| Crystal | System | Method | Remark | Core-level Si 2p3/2 binding-energy shift (relative to Si bonded to 2 H and 2 I in gaseous SiH2I2) [eV] |
|---|---|---|---|---|
| amorphous SiO2 with a surface OH density of 4.1 nm⁻² | Si atom (in SiH2; bonded to 2 H, and to 2 O of the surface) of the adsorbed product of the step O-H* + O-SiH2I* → (O)2SiH2* + HI (earlier: SiH2I2 binds at O-H and loses I as HI), surface concentration Γ = 0.69 nm⁻² | HSE06 ΔSCF on r2SCAN+rVV10 geometries | not checked against measurements; one small patch, and a learned potential made the glass; the surface is metastable, as it has a lower form; the product may have lower forms | 0.19 |